Al₀.₇₅₄Ga₀.₂₄₆P [F-43m, no. 216], disordered solid solution | HSE06 | calculated band gap in the presence of spin-orbit coupling: 2.26 eV | calculated band gap bowing parameter: 0.06 eV
monoclinic AgInSTe [Cc, no. 9], S vacancy defect | DD-RSH-CAM | (2+/0) thermodynamic transition level above the valence band edge: 0.35 eV | (2+/0) thermodynamic transition level below the conduction band edge: 1.08 eV | (0/-) thermodynamic transition level above the valence band edge: 1.26 eV | (0/-) thermodynamic transition level below the conduction band edge: 0.18 eV
Sn3Se4 [R-3m] | r²SCAN+rVV10 | DOS at the Fermi level (SOC included): 0.35 per eV per atom
monoclinic tin hexaselenohypodiphosphate [P2₁/c, no. 14], H in an interstitial position, defect formation energy minimized over growth conditions | r²SCAN+rVV10 with HSE06 band edges (remark: further charges may be stable) | defect formation energy ΔHD,q (q = +1, EF = EV): 0.53 eV | defect formation energy ΔHD,q (q = -1, EF = EV): 2.44 eV
antifluorite dipotassium telluride, K-site Pm, defect formation energy minimized over growth conditions | r²SCAN+rVV10 with HSE06 band edges (remark: further charges may be stable) | formation energy with the Fermi level at midgap: -0.10 eV
orthorhombic antimony(III) selenide [Pnma, no. 62], Sb-site Sn, Wyckoff site 4c, atomic coordinates 0.36, 0.25, 0.96 | HSE06 | (+/-) thermodynamic transition level above the valence band edge: 0.51 eV | (+/-) thermodynamic transition level below the conduction band edge: 0.94 eV
Ba3Pt4Al4 [Cmcm], (001) surface, ending in Al over BaPt2Al2 | r2SCAN | workfunction: 3.17 eV
rhombohedral In₂Se₆Zn₃ [R3, no. 146], antisite Se on the In sublattice, under growth conditions most conducive to the defect, on the 3a site at (0, 0, 0.16) | r²SCAN+rVV10 with HSE06 band edges | formation energy with the Fermi level at midgap: 1.73 eV
monoclinic Ba₃Bi₂O₁₆P₄ [C2/c, no. 15], antisite Ba on the Bi sublattice | r²SCAN with HSE06 band edges (remark: further charges may be stable) | E_ZPL (electron capture, initial charge 0): 4.04 eV | relaxation energy E_rel (electron capture, initial charge 0): 1.38 eV | ⟨ħω⟩ (e⁻ capture, initial q = 0): 68 meV | lower limit on the Huang–Rhys factor for electron capture by a center of charge 0: 20.1 | classical NMP barrier (e⁻ capture, initial charge state 0): 1.28 eV | emission maximum assuming radiative electron capture by a center of charge 0: 2.66 eV
trigonal CaO₆TeTi [P312, no. 149], Te-site Sb | r²SCAN with HSE06 band edges (remark: further charges may be stable) | E_ZPL (electron capture, initial charge 0): 2.92 eV | relaxation energy E_rel (electron capture, initial charge 0): 1.30 eV | ⟨ħω⟩ (e⁻ capture, initial q = 0): 55 meV | lower limit on the Huang–Rhys factor for electron capture by a center of charge 0: 23.8 | classical NMP barrier (e⁻ capture, initial charge state 0): 0.50 eV | emission maximum assuming radiative electron capture by a center of charge 0: 1.62 eV
Ac2GeI2 [R-3m] | r²SCAN+rVV10 | Ac–Ge nearest-neighbor distance: 3.19 Å | Ac–I nearest-neighbor distance: 3.42 Å
CaTaRh2 [P4/mmm], (100) surface, ending in half a plane of Rh over CaTa | r2SCAN | displacement of surface rhodium atoms away from the middle of the slab: -0.26 Å
monoclinic La₂Ni₂Y₃(010) [C2/m, no. 12], outermost layer La2Ni2Y3, subsurface La2Ni2Y3 | r2SCAN | workfunction: 3.00 eV
diamond cubic Si [Fd-3m], Pt on Si's site next to interstitial H | r2SCAN | Eb (Pt_{Si}⁰ + Hᵢ⁺ → (Pt_{Si}-Hᵢ)⁺, positive = bound): 1.21 eV | Eb (Pt_{Si}⁻ + Hᵢ⁺ → (Pt_{Si}-Hᵢ)⁰, positive = bound): 1.66 eV | Eb (Pt_{Si}⁰ + Hᵢ⁻ → (Pt_{Si}-Hᵢ)⁻, positive = bound): 1.62 eV
tetragonal Au₃LaSi(101) [I4mm, no. 107], outermost layer Au, subsurface La | r2SCAN | workfunction: 4.15 eV
Cu2CdSiTe2Se2 [Fmm2], Ni on Cu's site | r²SCAN+rVV10 with HSE06 band edges | no. of unpaired electrons for defect charge +1: 2 | no. of unpaired electrons for defect charge 0: 1